monoclinic CaSc4Se5 (calcium scandium selenide) (#12), neutral Ca antisite on the Sc site (site 1 of 2), 30-atom cell, from the pure elements by r2SCAN (remark: doubtful: it includes the strain energy of another functional's geometry) → E_form -0.56 eV
hexagonal TaMoS4 (tantalum molybdenum sulfide) (#187), neutral Mo vacancy, 24-atom cell, from the pure elements by rev-vdW-DF2 → E_form 6.63 eV